## YAl3N4 in Cm, substitutional W impurity at the Al site, an ordered alloy, on the 2a site with 4 N neighbours at a mean 1.96 Å
DD-RSH-CAM results
shortest W–N bond length, q = 0: 1.83 Å
displacement of W from the lattice site in charge state 0: 0.44 Å
shortest W–N bond length, q = -1: 1.99 Å
displacement of W from the lattice site in charge state -1: 0.55 Å